Calculated properties

compound & case & theory & remark & result \\
\hline
amorphous In2O3 & In atom (with a share of the trapped electrons; neighbours O at 2.13, 2.19, 2.28 and 2.61 Å; nearest metal In at 3.04 Å; 1.51 Å from the defect) at an O vacancy (charge 0; the missing O was bonded to 3 In; nearest metals In at 1.5 Å, In at 1.8 Å, In at 3.0 Å, In at 3.6 Å and In at 3.7 Å) & LAK on r2SCAN geometries & such values missed their lab check, which had only other elements; a learned potential made the glass & ¹¹⁵In quadrupolar coupling constant C_Q -249 MHz; quadrupolar asymmetry parameter η$_{Q}$ 0.38 \\
amorphous multicomponent oxide with In, Ga and Zn cations in a mole ratio of 1:3:2 & In atom (bonded to 5 O; to 6 O without the defect; 2.42 Å from the defect) at an O vacancy (charge 0; the missing O was bonded to 1 In, 1 Ga and 1 Zn; nearest metals Ga at 1.4 Å, Zn at 1.6 Å, In at 2.4 Å, Ga at 3.1 Å and In at 3.4 Å) & HSE06 on r2SCAN geometries & such values missed their lab check, which had only other elements; a learned potential made the glass & ¹¹⁵In quadrupolar coupling constant C_Q -267 MHz \\